{"formula": "(100)-oriented orthorhombic Ti2MoAl3 surface", "sg": "Cmmm", "case": "t_film = 4.1 Å", "xc": "EAM (force field)", "E_surf [J/m²]": 1.3}
{"formula": "(001)-oriented tetragonal CaCoF4 surface", "sg": "I4_1/a", "case": "t_film = 10.9 Å", "xc": "PBEsol", "E_surf [J/m²]": 0.5}